Computed values

Task: estimate the rev-vdW-DF2 result for a (110)-oriented AlMoTi2 surface (P4/mmm) (13.7 Å thick film).
Answer: electronic DOS in a window of about ±0.2 eV centered on the Fermi energy 1.002 states/eV per atom